{"formula": "ordered CsGaSe₀.₅Te₁.₅", "sg": "C2, No. 5", "xc": "r2SCAN", "remark": "without LO-TO splitting", "highest-frequency Γ mode without LO–TO splitting [cm⁻¹]": 226}
{"formula": "MgZr2Ge", "sg": "P4/mmm", "xc": "PET-MAD-S 1.6 (machine-learned potential)", "B0 [GPa]": 88}
{"formula": "CdSnS₂", "sg": "P4/mmm, No. 123", "xc": "optB88-vdW", "computed VBM–CBM gap [eV]": 0.00}
{"formula": "ScInS₂", "sg": "R3̄m, No. 166", "xc": "r2SCAN", "formation energy from the elements [eV per atom]": -1.51}
{"formula": "ordered CdS₀.₂₅Se₀.₇₅", "sg": "Pmmm, No. 47", "case": "in the Sn₄SSe₃ lattice", "xc": "optB86b-vdW", "density of states within about 0.2 eV of the Fermi energy [states/eV per atom]": 0.361}
{"formula": "Hf₂Si", "sg": "I4/mcm, No. 140", "case": "-1.2% (001) biaxial strain", "xc": "SCAN", "density of states within about 0.2 eV of the Fermi energy [states/eV per atom]": 0.403}
{"formula": "BaMgZrSe4", "sg": "P4/nbm", "xc": "HSE06", "remark": "without LO-TO splitting", "highest-frequency Γ mode without LO–TO splitting [cm⁻¹]": 338}
{"formula": "BaCaMgAu₂", "sg": "I4̄m2, No. 119", "xc": "MS2", "remark": "doubtful: it includes the strain energy of another functional's geometry", "formation energy from the elements [eV per atom]": -0.54}
{"formula": "SnGe₈Si₃", "sg": "P3m1, No. 156", "xc": "HSEsol", "computed VBM–CBM gap [eV]": 0.17}
{"formula": "Ga₄Al₂Sb₃As₃", "sg": "P4̄m2, No. 115", "xc": "r2SCAN", "V/N [Å^3/atom]": 25.8}
{"formula": "CaZnSi₂N₄", "sg": "I4̄, No. 82", "xc": "PBEsol", "formation energy from the elements [eV per atom]": -1.09}
{"formula": "Mo3AlCN", "sg": "P-3m1", "xc": "PBEsol", "remark": "without LO-TO splitting", "highest-frequency Γ mode without LO–TO splitting [cm⁻¹]": 706}
{"formula": "InYCu₄", "sg": "F4̄3m, No. 216", "xc": "rSCAN", "V/N [Å^3/atom]": 15.4}
{"formula": "MoCu6Al", "sg": "P4/mmm", "xc": "r2SCAN+rVV10", "density of states within about 0.2 eV of the Fermi energy [states/eV per atom]": 0.352}
{"formula": "GaSH", "sg": "P6̄m2, No. 187", "xc": "r2SCAN", "density [g/cm3]": 4.741, "nearest-neighbor distance averaged over all atoms [Å]": 2.196, "unit cell dimension a [Å]": 3.398, "c [Å]": 3.600, "avg. NN distance at the Ga site (3 neighbors) [Å]": 1.962}
{"formula": "ordered Si₀.₅Ge₀.₃Sn₀.₂", "sg": "R3m, No. 160", "case": "pressurized to 1 GPa", "xc": "PBEsol", "lowest ω_opt(Γ) (< 0 if imaginary) [cm⁻¹]": 38.27}
{"formula": "Li₂O", "sg": "Fm3̄m, No. 225", "case": "[111] axis strained uniaxially by +3%", "xc": "LDA", "effective mass of electrons [m_0]": 0.50}
{"formula": "CaPt3P", "sg": "P4mm", "xc": "r2SCAN", "phonon-induced electrical resistivity parallel to the basal plane at 300 K [μΩ-cm]": 37.54, "c-axis ρe-ph at 300 K [μΩ-cm]": 16.94, "e-ph coupling constant": 0.728, "mean free path of electrons at 300 K [nm]": 5.762}
{"formula": "TiNb₃C₂", "sg": "P3m1, No. 156", "xc": "HSE06", "computed VBM–CBM gap [eV]": 0.00}
{"formula": "LiCd2InSe4", "sg": "I-42m", "xc": "PBEsol", "hole effective mass (harmonic mean over directions) [m_0]": 0.303, "G_VRH [GPa]": 14.18, "E_VRH [GPa]": 38.12, "stiffness matrix element C11 [GPa]": 50.88, "stiffness matrix element C12 [GPa]": 34.34, "stiffness matrix element C13 [GPa]": 35.94}
{"formula": "KLiZnTe₂", "sg": "P3m1, No. 156", "xc": "r2SCAN", "formation energy from the elements [eV per atom]": -0.98}
{"formula": "CoNi₂Ga", "sg": "P4/mmm, No. 123", "case": "[001] axis strained uniaxially by -3%", "xc": "OFR2", "total magnetic moment per atom [μB/atom]": 0.51}
{"formula": "ScAg₅Si", "sg": "P4/mmm, No. 123", "xc": "MACE-MPA-0 (machine-learned potential)", "lowest ω_opt(Γ) (< 0 if imaginary) [cm⁻¹]": 69.09}
{"formula": "MgHg3S3Te", "sg": "Pmn21", "xc": "PBEsol", "lowest ω_opt(Γ) (< 0 if imaginary) [cm⁻¹]": 20.20}
{"formula": "Ca2BiSbO6", "sg": "R-3", "xc": "LDA", "formation energy from the elements [eV per atom]": -2.38}
{"formula": "ZrAuCu₄", "sg": "P6/mmm, No. 191", "xc": "PBEsol", "remark": "without LO-TO splitting", "highest-frequency Γ mode without LO–TO splitting [cm⁻¹]": 234}
{"formula": "RhPdZnAl", "sg": "P4mm, No. 99", "case": "[110] axis strained uniaxially by +3%", "xc": "HSE06", "lowest ω_opt(Γ) (< 0 if imaginary) [cm⁻¹]": 109.5}
{"formula": "Ag4Pt2GaGe", "sg": "P-6m2", "xc": "BLYP", "computed VBM–CBM gap [eV]": 0.00}
{"formula": "Sc₂S₂Se", "sg": "Immm, No. 71", "xc": "r2SCAN", "unit cell dimension a [Å]": 3.763, "lattice constant b [Å]": 5.112, "c [Å]": 11.86, "density [g/cm3]": 3.392, "nearest-neighbor distance averaged over all atoms [Å]": 2.590}
{"formula": "MnGa₂Al₆", "sg": "P6̄2m, No. 189", "xc": "HSE06", "remark": "without LO-TO splitting", "highest-frequency Γ mode without LO–TO splitting [cm⁻¹]": 338}
{"formula": "Sr₂PtSe", "sg": "P4/mmm, No. 123", "xc": "PET-MAD-S 1.6 (machine-learned potential)", "G_VRH [GPa]": 26.65, "E_VRH [GPa]": 66.59, "stiffness matrix element C11 [GPa]": 82.45, "stiffness matrix element C12 [GPa]": 39.44, "stiffness matrix element C13 [GPa]": 14.58, "stiffness matrix element C33 [GPa]": 96.75}
{"formula": "ordered LiAl₀.₅In₀.₅Se₂", "sg": "I4̄, No. 82", "xc": "r2SCAN", "effective mass of electrons [m_0]": 0.30}